DFT results

Within r2SCAN+rVV10, the reaction HfCp2Me2 → Hf(C5H5)2Me* + Me* (HfCp2Me2 = bis(cyclopentadienyl)dimethylhafnium) at a full inhibitor layer of 3-hexyne (bound by hexyne → C6H9* + ½ H2; 2.7 per nm²) on clean Cu(111) (1.48 nm² cell) (remark: not checked against measurements; from a constrained structure, not a true saddle; the inhibitors move aside, over an unknown barrier) is found to have a ΔE‡ relative to the separated reactants of 1.07 eV, an activation barrier from the adsorbed state of 1.65 eV and a shift of the transition-state energy by the inhibitor, inhibited less uninhibited surface, each at its best site of 1.43 eV.
The reaction SiH(NMe2)3 → Si(NMe2)3* + H* (SiH(NMe2)3 = tris(dimethylamino)silane) at a full inhibitor layer of aniline (bound by aniline → C6H6N* + ½ H2; 2.7 per nm²), less one molecule per cell, on clean W(110) (1.48 nm² cell) was studied in optB88-vdW//r2SCAN+rVV10 (remark: not checked against measurements), where its ΔE‡ relative to the separated reactants equals -0.49 eV, its activation barrier from the adsorbed state equals 0.69 eV and its reaction energy to the adsorbed products, relative to the separated reactants equals -0.87 eV.
Within r2SCAN+rVV10, the reaction MoO2Cl2 → MoO2Cl* + Cl* at a full inhibitor layer of benzaldehyde (bound by benzaldehyde → benzaldehyde*; 2.2 per nm²), less one molecule per cell, on bare TiN(100) (1.78 nm² cell) (remark: not checked against measurements) is found to have a ΔE‡ relative to the separated reactants of -3.69 eV, an activation barrier from the adsorbed state of 1.05 eV, a shift of the transition-state energy by the inhibitor, inhibited less uninhibited surface, each at its best site of 0.26 eV and a reaction energy to the adsorbed products, relative to the separated reactants of -3.81 eV.
The reaction O-[C3H9Si]* + Ni(dmap)2 → O-Ni(dmap)* + [C3H9Si]dmap (Ni(dmap)2 = bis(1-dimethylamino-2-propoxo)nickel) at a full inhibitor layer of (dimethylamino)trimethylsilane (bound by SiMe3(NMe2) + H* → SiC3H9* + C2H7N; 2.8 per nm²) on amorphous SiO2 surface bearing 4.1 OH groups per nm² (1.45 nm² cell) was studied in optB88-vdW//r2SCAN+rVV10 (remark: not checked against measurements; a higher saddle may lie on the way; one patch of a glass that a learned potential made; the slab has a lower form), where its ΔE‡ relative to the separated reactants equals 1.84 eV.
The reaction O-H* + Hf(NMe2)4 → O-Hf(NMe2)3* + HNMe2 (Hf(NMe2)4 = tetrakis(dimethylamido)hafnium) at a full inhibitor layer of pinacolborane (bound by HBpin + H* → BC6H12O2* + H2; 3.3 per nm²), less one molecule per cell, on amorphous HfO2 surface bearing 6.7 OH groups per nm² (1.19 nm² cell) was studied in HSE06-D3(BJ)//r2SCAN+rVV10 (remark: not checked against measurements; a surface atom is drawn up, over an unknown barrier; an unconfirmed saddle; one patch of a glass that a learned potential made), where its ΔE‡ relative to the separated reactants equals 2.07 eV, its activation barrier from the adsorbed state equals 3.06 eV and its shift of the transition-state energy by the inhibitor, inhibited less uninhibited surface, each at its best site equals 4.13 eV.
The reaction CCTBA → C12H9Co2O6* + H* (by C-H scission; CCTBA = dicobalt hexacarbonyl tert-butylacetylene) at a full inhibitor layer of butanethiol (bound by BuSH → C4H9S* + ½ H2; 5.7 per nm²) on clean Ru(0001) (1.57 nm² cell) was studied in optB88-vdW//r2SCAN+rVV10 (remark: not checked against measurements; a surface atom is drawn up, over an unknown barrier; from a constrained structure, not a true saddle), where its ΔE‡ relative to the separated reactants equals 5.46 eV, its activation barrier from the adsorbed state equals 6.38 eV and its shift of the transition-state energy by the inhibitor, inhibited less uninhibited surface, each at its best site equals 11.04 eV.
The reaction [C8H18O3P]* + Mo(CO)6 → [C8H18O3P]Mo(CO)5* + CO at a full inhibitor layer of octylphosphonic acid (bound by OctPO3H2 → OctPO3H2*; 4.5 per nm²), less one molecule per cell, on amorphous Al2O3 surface bearing 7.2 OH groups per nm² (1.11 nm² cell) was studied in HSE06-D3(BJ)//r2SCAN+rVV10 (remark: not checked against measurements; one patch of a glass that a learned potential made; the reference layer relaxed to a lower form; the slab has a lower form), where its ΔE‡ relative to the separated reactants equals 1.24 eV, its activation barrier from the adsorbed state equals 1.86 eV, its reaction energy to the adsorbed products, relative to the separated reactants equals 1.13 eV and its reaction energy including product desorption, relative to the separated reactants equals 0.38 eV.
The reaction MoF6 → MoF4* + F* + F* at a full inhibitor layer of ethanol (bound by EtOH → C2H5O* + ½ H2; 5.9 per nm²), less one molecule per cell, on clean Mo(110) (1.54 nm² cell) was studied in r2SCAN+rVV10 (remark: not checked against measurements; the inhibitors move aside, over an unknown barrier; the reference layer relaxed to a lower form), where its ΔE‡ relative to the separated reactants equals -3.33 eV, its activation barrier from the adsorbed state equals 0.81 eV and its reaction energy to the adsorbed products, relative to the separated reactants equals -4.37 eV.